Calculated properties

| formula | space group | case | functional | remark | result |
|---|---|---|---|---|---|
| reaction of HF2⁻ with Si(OSiH3)(GeH3)2-GeH3 in water, breaking the Si–Ge bond (cluster model of native-oxide-covered SiGe) | - | 3 further explicit waters, etchant at 1 mol/L, associative path | ωB97M-V/C-PCM//B3LYP-D4 | this method missed its lab check; no saddle was found, so a constrained structure stands in for it | ΔG‡(TS2) with respect to the separated reactants for Si–Ge bond scission at 25 °C 63.2 kJ mol⁻¹ |
| YF3(010) surface | - | ligand transfer F* + SiCl2(CH3)2 → Cl* + SiFCl(CH3)2, which hands Cl to a top Y atom (originally bonded to 8 F), 1.66 nm² cell | HSE06-D3(BJ)//r2SCAN+rVV10 | not checked against measurements | E_ads before reaction (negative = bound) -0.64 eV; net reaction energy including product desorption, relative to the separated reactants -0.37 eV; ΔE_rxn (separated reactants → adsorbed products, before desorption) -1.10 eV; desorption energy of the gaseous reaction product 0.73 eV |
| amorphous Ta2O5 with 4.7×10¹⁴ OH/cm² | - | reaction O-H* + MoO2Cl2 → O-MoO2Cl* + HCl at a full inhibitor layer of (dimethylamino)trimethylsilane (bound by SiMe3(NMe2) + H* → SiC3H9* + C2H7N; 3.9 per nm²), less one molecule per cell,, 1.27 nm² cell, gas at 10 Pa | transition-state theory on rev-vdW-DF2//r2SCAN+rVV10 | not checked against measurements; one patch of a glass that a learned potential made; the slab has a lower form; with estimated vibrations | Arrhenius activation energy of the reaction from the adsorbed state at 400 °C 0.86 eV; log10 of the first-order rate constant for reaction of the adsorbed species, in s⁻¹, at 400 °C 6.8; log10(k_−1/s⁻¹) for the reverse step at 400 °C 8.8; log10 of the reaction probability at 400 °C -6.2 |
| amorphous phase of In-Ga-Zn-O with 10:1:1 cation stoichiometry | - | O atom (of a hydroxyl; neighbours Zn at 2.08 Å (which has 4 O), In at 2.18 Å (5 O), In at 2.35 Å (6 O); H at 0.985 Å; 0.99 Å from the defect) at interstitial H (charge +1; as a hydroxyl; nearest metals In at 2.5 Å, In at 2.7 Å, Zn at 2.7 Å, In at 2.9 Å and In at 3.1 Å) | LAK with a full core hole on r2SCAN geometries | such values missed their lab check; a learned potential made the glass | O K-edge NEXAFS onset shift referenced to the same atom without the defect 2.41 eV; defect-induced shift of the same atom's O K-edge absorption centroid 0.63 eV |
| the reaction SiCl2I2* → SiCl2I* + I* on Si-terminated C49-TiSi2(021) (axes a < c < b) | - | - | harmonic transition-state theory on rev-vdW-DF2 | this method missed its lab check on barriers | log10 k_fwd (s⁻¹) at 200 °C 12.4; log10 k_fwd (s⁻¹) at 300 °C 12.5; log10 k_fwd (s⁻¹) at 400 °C 12.5; log10 of the reaction probability per gas-surface collision at 300 °C -0.1 |
| diamond cubic Si | - | point defect Te_Si, charge +2, no free-carrier scattering, 1e20 defects/cm³, 300 K, relaxation-time approximation | PBEsol (partly with r2SCAN force constants) + T-matrix and Boltzmann transport | the same calculation in r2SCAN missed its lab check on dopants that give free carriers | phonon frequency at 50% cumulative lattice thermal conductivity 1.4 THz; MFP below which phonons contribute 50% of the lattice thermal conductivity 760 nm |
| SiH3(NMe2) adsorbed on chlorinated rutile TiO2(110), with 2.6 terminal Cl and 2.6 bridging Cl per nm² | - | coverage 0.87 per nm², reacted: split into SiC2H8N (on O) and H (on O), 1 Si-H bond opened | RPBE-D3//r2SCAN+rVV10 | not checked against measurements; electrons probably enter the slab's conduction band, so it's sensitive to the cell and method; depends on the slab's thickness; other products may be lower | reactive adsorption energy from the gas (negative if exothermic) -1.53 eV |
| gaseous W(NO) | - | name: nitrosyltungsten | ωB97X-D3(BJ) | a ground state's spin is unsure | Hirshfeld partial charge on tungsten 0.33 e; Hirshfeld charge on the nitrosyl ligand -0.33 e; integrated spin density on the W atom (Hirshfeld partitioning) 3.70; Hirshfeld spin population on the nitrosyl ligand -0.70 |
| 180° DW on (21-30) in wurtzite-type GaN | - | an IDB* with a kink every 2½ cells, whose step moves those kinks, at +3% biaxial strain across the polar axis | GGA-PBEsol | not checked against measurements | γDW 300.2 mJ/m²; Peierls energy barrier for one-step translation of the whole domain wall 160.6 mJ/m²; domain-to-domain polarization change, ΔP 246.4 μC/cm2 |
| ML-MoS2 with a substitutional O density of 11.5 nm⁻² on S sites | - | reaction S(surface) + 1/2 O2(g) → O(surface) + 1/2 S2(g), 1.40 nm² cell | HSE06//r2SCAN+rVV10 | not checked against measurements | average reaction energy from zero to this coverage 0.01 eV |
| CaBe2Ge2-type Pt2SrAs2 | - | r2SCAN structure | r2SCAN + Boltzmann transport with a constant mean free path | this method missed its lab check; so anisotropic that a polycrystal's value can lie far from the mean | low-field ordinary Hall constant at 295 K for a field applied along the a direction (positive if hole-like) 4.28 ×10⁻¹⁰ m³/C; ordinary Hall coefficient R0 in the low-field limit (T = 295 K, H ∥ c, negative for electrons) -1.78 ×10⁻¹⁰ m³/C; 295 K ordinary Hall coeff. (low field, avg. over directions, − for electrons, + for holes) 2.26 ×10⁻¹⁰ m³/C |
| β-Ga2O3 (C2/m) with Hf on 8.33% of the Ga sites (3.2×10²¹ cm⁻³) | - | periodic array of neutral dopants, site beside 6 O, at the undoped r2SCAN lattice, no spin-orbit coupling | LAK on r2SCAN geometries | not checked against measurements | root-mean-square matrix element for electron scattering by dopants, multiplied by the cell volume, at wavevector transfer 0.87 Å⁻¹ and 1.74 eV from the band edge 17 eV Å³ |
| 2H-WSe2 | P6_3/mmc | point defect Sc_W, in the growth that favours it most, with chemical potentials relative to the elements of -4.95 eV for Sc and -1.83 eV for W | r2SCAN+rVV10 with HSE06 band edges | not checked against measurements | formation energy in the 0 charge state with the Fermi level at the valence band maximum 2.39 eV; formation energy in the -1 charge state with the Fermi level at the valence band maximum 2.84 eV; formation energy in the -2 charge state with the Fermi level at the valence band maximum 3.69 eV; formation energy in the -3 charge state with the Fermi level at the valence band maximum 5.10 eV; E_form (EF at midgap) 2.09 eV |
| Mg3Sn | P63/mmc | r2SCAN structure | r2SCAN + SOC + Boltzmann transport with a constant mean free path | the same calculation in r2SCAN missed its lab check; a component's sign depends on the scattering that is assumed | low-field ordinary Hall constant at 295 K for a field applied along the a direction (positive if hole-like) -2.26 ×10⁻¹⁰ m³/C; ordinary Hall coefficient R0 in the low-field limit (T = 295 K, H ∥ c, negative for electrons) -0.867 ×10⁻¹⁰ m³/C; 295 K ordinary Hall coeff. (low field, avg. over directions, − for electrons, + for holes) -1.79 ×10⁻¹⁰ m³/C |
| amorphous SiO2 with 4.1×10¹⁴ OH/cm² | - | reaction O-H* + Hf(OtBu)4 → O-Hf(OtBu)3* + tBuOH (Hf(OtBu)4 = tetrakis(tert-butoxo)hafnium) at a full inhibitor layer of acetic acid (bound by AcOH + OH* → C2H3O2* + H2O; 3.4 per nm²), 1.45 nm² cell | HSE06-D3(BJ)//r2SCAN+rVV10 | not checked against measurements; one patch of a glass that a learned potential made; the separated products may be too high; the slab has a lower form | energy of the separated products relative to the separated reactants -0.60 eV |
| gaseous WI5 | - | name: tungsten pentaiodide | ωB97M-V//ωB97X-D3(BJ) | not checked against measurements; unsure, as CCSD(T) disagrees; probably a little low, as the bonds to iodine come out too short | negative-ion vertical detachment energy 3.81 eV |